Task: estimate the optB88-vdW result for TaPd2 [I4/mmm].
Answer: compression modulus 211 GPa

Q: What does PBEsol give for In2BSb3 [I-4m2]?
A: The formation energy per atom is 0.3 eV per atom.